DFT results

Compound & System & Theory & ¹¹B Fermi contact term A_iso [MHz] & ¹¹B anisotropic hyperfine constant b (A∥ = a + 2b) [MHz] & C_Q(¹¹B) [MHz] & net spin within the atom's Voronoi cell [electrons] \\
\hline
cubic boron nitride & substitutional Ni impurity at the B site, charge 0, spin 3/2, about Td symmetry, nucleus: B with 4 N at 1.56 to 1.57 Å, 4.44 Å from the atom with the most spin, mean of 12 alike & DD-PBE0 on HSE06 geometries & -0.22 & 0.30 & -0.08 & -0.001 \\